orthorhombic In2Al [Fddd, No. 70], neutral point defect Al_i, 36-atom host supercell, In-rich regime by hybrid DFT (HSE06) (remark: doubtful: it includes the strain energy of another functional's geometry) → defect formation enthalpy ΔHf 0.18 eV
tetragonal Zr3Fe2Ir [P4/mmm, No. 123], (110) surface, film thickness 6.8 Å by DFT (r2SCAN) → net magnetization 0.44 μB/atom